First-principles data

Calculations on an O dangling bond with one Si back-bond near the SiO2/Si0.75Ge0.25(110) interface, with the Si0.75Ge0.25 strained to Si (5.7 Å into the amorphous SiO2 from interface 1, total charge 0, reaction: O-H → bare O + H on a nearby anion) with DFT-r2SCAN (remark: one path at one site in one model; only H's modes are counted; not checked against measurements) yield a ZPE correction to E_a,fwd with ordinary hydrogen (protium) of -0.101 eV, a zero-point energy correction to the forward activation energy, with deuterium of -0.071 eV, a ZPE(transition state) − ZPE(final state) for hydrogen of -0.112 eV, a ΔZPE‡_rev (D) of -0.079 eV, a ΔE_ZPE (reaction, H) of 0.011 eV and a reaction-energy shift from zero-point motion for ²H of 0.008 eV.

With DFT-r2SCAN, we obtain for O at a vacancy of Os near Os on Al's site in Os2Al3 (space group I4/mmm, #139) (replacing one 4e Al atom) a defect relaxation volume (245-site supercell) of 3.1 Å3, a separation between the defect atom and its nearest Al neighbour of 1.78 angstrom and a Bader net charge of the oxygen atom forming the defect of -1.79 e.

With rev-vdW-DF2, we obtain for an ordered monolayer of the sulfonic acid C18H38O3S (R-SO3H → RSO3* + H*, R = octadecyl, H* on a surface anion) on bare tetragonal SrTiO3(001), SrO-ended (4.95 molecules per nm², 3 per cell) a no. of gauche bonds in tails of 0 per cell, an average number of bonds to the surface of 3.67 per molecule and a mean bond length between adsorbate O and surface Sr of 2.70 angstrom.

With PBEsol ΔSCF on r2SCAN+rVV10 geometries, we obtain for a C atom (bonded to O and Co; C-O 1.18 Å, C-Co 1.67 Å) of intact adsorbed CoCp(CO)2 on fluorinated monoclinic HfO2(-111) surface (18.3 F/nm²) (coverage 0.76 per nm²) (remark: not checked against measurements; the surface is metastable, as it has a lower form; a bond of the surface opens; less sure, as electrons probably drifted into a level that the hole pulls down) a core-level C 1s binding-energy shift (relative to C bonded to O and Co in gaseous CoCp(CO)2) of 0.25 eV.

Calculations on the aqueous oxidation of the Ge-Ge bond of GeH2(GeH3)-GeH3 (a cluster model of germanium) by H2O2 with HF (3 further explicit waters, etchant at 1 mol/L, its parts already together, one-step oxidation) with ωB97M-V/SMD//B3LYP-D4 (remark: this method missed its lab check; probably too high, as this functional overestimates saddles with a long O-O bond) yield an electronic energy of the transition state relative to the separated reactants (2 Ge-O bonds form, Ge-Ge breaks, O-O breaks and 2 H transfers) of 125.3 kJ/mol.

Calculations on an O atom (bonded to 2 In, 1 Ga and 1 Zn; 3.59 Å from the defect) at an O vacancy holding one H (charge -1; as H on metal; the missing O was bonded to 3 In and 1 Zn; nearest metals In at 1.6 Å, In at 2.0 Å, Zn at 2.1 Å, In at 2.7 Å and In at 3.4 Å) in amorphous 5:1:3 indium-gallium-zinc oxide with DFT-r2SCAN (remark: such values missed their lab check; a learned potential made the glass; it may ionize in a larger cell; metals trap two of the electrons, and in HSE06 such forms are almost never as stable as charge +1) yield a NQCC C_Q for ¹⁷O of 3.81 MHz and a quadrupolar asymmetry parameter η_Q of 0.52.

Calculations on a one-layer GaInSe2Te sheet isostructural with α-In2Se3, atomic layers Se-Ga-Te-In-Se counted from the bottom (relaxed from a polar start, fourfold metal below and sixfold above) with DFT-r2SCAN (remark: not checked against measurements; rough, as the gap is nearly or fully closed; another form is lower than the polar one; a negative gap means that bands overlap) yield a calculated bandgap of -0.01 eV.

Calculations on SiH2Cl2 adsorbed on bare Ru(10-10) (coverage 1.09 per nm², reacted: split into SiH (on Ru), H (on Ru) and 2 × Cl (on Ru), 1 Si-H and 2 Si-Cl bonds opened) with rev-vdW-DF2 (remark: the same calculation in r2SCAN+rVV10 missed its lab check; other products may be lower) yield an energy of reactive adsorption from the gas phase, negative for exothermic adsorption of -4.53 eV.